We ran PBEsol on HSE06 geometries on a defect pair of zirconium on the aluminum site and sulfur on the nitrogen site in wurtzite aluminum nitride (#186) (charge +1, spin 1/2, about Cs symmetry, nucleus: Al with 3 N at 1.85 to 1.86 Å and 1 S at 2.20 Å, 3.75 Å from the atom with the most spin, mean of 2 alike) and found that its ²⁷Al nuclear quadrupole coupling constant (NQCC) is 12.0 MHz and its site spin magnetisation (Voronoi-cell integration) is 0.007 electrons.